First-principles data

| compound | symmetry | case | method | remark | result |
|---|---|---|---|---|---|
| gas-phase dissociative ionization e⁻ + EtNH2 → C2H5⁺ + NH2 + 2 e⁻ | - | parent molecule: ethylamine | PBE0-D3(BJ)//ωB97X-D3(BJ) | - | thermochemical reaction threshold ΔE(0 K) 11.65 eV |
| SiO₂(101) (α-cristobalite, single SiOH: 4.9 nm⁻²) | - | N atom (in C6H19HfInN3O2; bonded to 2 C, Hf and In) of the adsorbed product of the step In-O-H* + Hf(NMe2)4 → In-O-Hf(NMe2)3* + HNMe2 (earlier: InMe3 binds at O-H and loses Me as CH4, then H2O replaces the grafted group's Me with OH, releasing CH4 (twice)), coverage = 0.61/nm2 | PBEsol ΔSCF on r2SCAN+rVV10 geometries | its lab check passed, but had no case like this; the product may have lower forms | N 1s BE (vs. E_vac of the adsorbate-free surface, one-point calibration to experiment) 404.58 eV |
| bare Mo(110) | - | reaction Mo(CO)6 → Mo(CO)5* + CO* at a full inhibitor layer of butyl(dimethylamino)dimethylsilane (bound by SiMe2(nBu)(NMe2) → SiC8H20N* + ½ H2; 2.0 per nm²), less one molecule per cell,, 1.54 nm² cell, gas at 10 Pa | transition-state theory on optB88-vdW//r2SCAN+rVV10 | not checked against measurements; with estimated vibrations | lg(k_rev/s⁻¹), T = 250 °C 9.4; decadic logarithm of the reaction probability per incident molecule at 250 °C 0.0 |
| amorphous InGaZnO4 of low density (5.24 g/cm³) | - | Zn atom (bonded to 4 O; 2.80 Å from the defect) at interstitial H (charge +1; as a hydroxyl; nearest metals Zn at 2.4 Å, In at 2.6 Å, Zn at 2.6 Å, Zn at 2.8 Å and In at 2.9 Å) | HSE06 on r2SCAN geometries | such values missed their lab check; a learned potential made the glass | C_Q (e²qQ/h) of ⁶⁷Zn -23.0 MHz |
| ordered Hf₀.₅Zr₀.₅O₂ | Pc | N_O-Vac_O, polar orthorhombic phase, Hf and Zr in alternate (001) planes, charge 0, spin 1/2, on the O site with 1 Hf and 2 Zr at a mean 2.11 Å and the O site with 2 Hf and 2 Zr at a mean 2.19 Å, about C1 symmetry, nucleus: Zr with 6 O at 2.10 to 2.22 Å, with the most spin | r2SCAN on HSE06 geometries | the isotropic part lacks core polarization; in a test radical the isotropic part was over 25% off the all-electron value | b(⁹¹Zr) (axial hf coupling, A∥ = a + 2b) -15.6 MHz |
| EtSH adsorbed on a free monolayer of MoS2, with one top S in 16 missing | - | not dissociated, surface concentration 0.72E14 cm-2 | r2SCAN+rVV10 | - | net Bader charge of the adsorbate -0.18 e; vacuum level shift upon adsorption -0.62 eV |
| the third transition state in the aqueous cleavage of the Si-Si bond of Si(OH)3-SiH3 (a cluster model of silicon) by OH⁻ | - | 1 further explicit water, etchant at 1 mol/L, associative path; at this point: H transfer | B3LYP-D4/C-PCM | - | silicon–silicon separation along the bond to the leaving group 4.064 Å; unsigned wavenumber of the imaginary mode 1166 cm-1 |
| CpH adsorbed on Si-terminated CoSi2(111) | - | - | detailed balance with unit sticking on r2SCAN+rVV10//rev-vdW-DF2 | the same calculation in rev-vdW-DF2 missed its lab check on binding energies | log₁₀ of the desorption rate coefficient in s⁻¹ at 200 °C 4.5; log₁₀ of the desorption rate coefficient in s⁻¹ at 300 °C 6.9; log₁₀ of the desorption rate coefficient in s⁻¹ at 400 °C 8.6 |
| bixbyite In₂O₃ | - | W_In defect, In site with C2 symmetry, charge state +3, free-carrier scattering neglected | PBEsol (partly with r2SCAN force constants) + T-matrix and Boltzmann transport | the same calculation in r2SCAN missed its lab check on dopants that give free carriers; the defect's scattering is probably a little low | lattice thermal conductivity (LTC) with 1 × 10^17 defects/cm^3 at T = 300 K 12.8 W/m-K; lattice thermal conductivity at 300 K for a defect concentration of 1 × 10¹⁸ cm⁻³ 12.7 W/m-K; phonon thermal conductivity at 300 K and a defect density of 1 × 10¹⁹ cm⁻³ 12.4 W/m-K; κ_L at 300 K with 1 × 10²⁰ defects/cm³ 10.1 W/m-K; κ_L at 300 K with 1 × 10²¹ defects/cm³ 5.71 W/m-K |
| the gas-phase reaction HMe-amd → CH3NHC(CH3)N + CH3 | - | HMe-amd: N,N'-dimethylacetamidine | a collision-limit estimate on CCSD(T)//PBE0-D3(BJ) with Lindemann falloff | not checked against measurements | upper bound on the rate constant as log10(k/s⁻¹), 300 °C, 100 Pa N₂ -9.9 |
| hybrid organosilica glass (SiCOH) with CH₂ substituted for one in four bridging oxygens (simulation cell Si₃₂C₁₆O₄₈H₃₂) | - | reaction Si-C + H2 → Si-H + H-C of one molecule with one Si-C bond, at one 1.87 Å bond picked for a low product, with the attacked Si bonded to 2 O and 2 C, and the leaving C to 2 H and 2 Si at angles of 107°, 111° and 116° to the bond, in the product | r2SCAN+rVV10 | the glass is a bond-switching model | distance between the attacked Si and the leaving C 3.55 Å; Si–H attack distance (target atom to the attacking atom of the molecule) 1.47 Å; distance d(H–H) between the molecule's attacking atom and the atom being transferred 2.29 Å; distance of the transferred hydrogen atom from the leaving carbon atom 1.09 Å |
| the gas-phase dissociative ionization e⁻ + MoMeF5 → MoMeF4 + F⁺ + 2 e⁻ | - | - | PBE0-D3(BJ)//ωB97X-D3(BJ) | not checked against measurements | thermochemical reaction threshold ΔE(0 K) 20.56 eV |
| gaseous CoBr2 | - | name: cobalt dibromide | CCSD(T)//ωB97X-D3(BJ) | not checked against measurements | vertical ionization potential 10.22 eV; vertical EA 2.59 eV; adiabatic electron affinity (EA_a) 2.62 eV; VDE of the anion 2.73 eV |
| COOH adsorbed on ethylbenzene-precovered Ru(0001) (1.3 PhEt/nm²) | - | 1.59 nm² cell, PhEt: ethylbenzene | RPBE//rev-vdW-DF2 | the same calculation in rev-vdW-DF2 missed its lab check on clean surfaces | ΔE_f (vs. H₂O(g), CH₄(g), H₂(g)) 1.74 eV |
| Al₂Cu | I4/mcm | free-standing 0.6 nm diameter [100] nanowire, wire stoichiometry Al₈Cu₄, 12 atoms in the 1D unit cell, temperature 300 K, axial current flow | r2SCAN | not checked against measurements; partly reconstructed from the ideal cut | G_ball 3.64 G₀; ballistic Landauer conductance per cross-sectional area G/A 0.982 ×10¹⁵ S/m²; Sharvin conductance per unit area relative to the bulk value 1.06; conductivity ratio σ/σ_bulk assuming equal, constant relaxation times 0.666 |
| aqueous [Ce(OH)3(H2O)4]⁺ | - | pentagonal bipyramidal, singlet | ωB97M-V/SMD//B3LYP-D4 with no outer waters | - | HOMO energy level (E_HOMO) -10.694 eV; energy of the lowest unoccupied molecular orbital (which may be diffuse) -0.701 eV; solvation energy from a continuum solvent model -423.0 kJ/mol; dipole moment (origin at the center of mass) 11.81 D |